Simulation summary

r2SCAN+rVV10//rev-vdW-DF2 run on cyclo[CCHCHCHCH](ads) → cyclo[CCCHCHCH](ads) + H(ads) on Al-terminated ZrAl3(110) (D0_23 structure) (remark: the same calculation in rev-vdW-DF2 missed its lab check) finished: activation barrier from the adsorbed reactant = 0.94 eV